Task: estimate the MACE-MPA-0 (machine-learned potential) result for PdNi2B (Cmcm, #63).
Answer: formation energy per atom -0.24 eV/atom

Task: estimate the vdW-DF result for LaInPo2 (Amm2, #38).
Answer: formation energy per atom -0.93 eV/atom

Task: estimate the GGA-PBEsol result for Ag2Sb2SeS5 (Cm, #8).
Answer: formation energy per atom -0.12 eV/atom

Q: What does GGA-PBEsol give for CaCu2Si (R-3m, #166)?
A: The formation energy per atom is -0.32 eV/atom.

Task: estimate the r²SCAN result for Ta6Mo5Co (Immm, #71).
Answer: formation energy per atom -0.17 eV/atom

Task: estimate the PET-OMat-S (machine-learned potential) result for SrCaMg4Ag2 (Pmm2, #25).
Answer: formation energy per atom -0.18 eV/atom

Q: What does r²SCAN give for TaIr5 (Cmmm, #65)?
A: The formation energy per atom is -0.45 eV/atom.

Task: estimate the HSE result for Li4SrBi2 (R-3m, #166) (remark: doubtful: it includes the strain energy of another functional's geometry).
Answer: formation energy per atom -0.78 eV/atom